Simulation summary

crystal; case; theory; remark; Zr 3d5/2 core-level binding energy (CLBE, from the surface's pre-adsorption vacuum level, aligned to one measured peak) [eV]
bare monoclinic ZrO2(-111); "surface Zr atom (bonded to 6 O, and to Cl of the adsorbate; 1.3 Å below the adsorbate-free surface's top heavy atom; one of 2 alike) beside reacted Cl2 (split into Cl (on O) and Cl (on Zr)), coverage 0.75 per nm²"; r²SCAN ΔSCF on r²SCAN+rVV10 geometries; "its lab check passed, but had no case like this; its calibration, in a metal, may not carry over; other products may be lower; less sure for a transition metal in a compound"; 186.81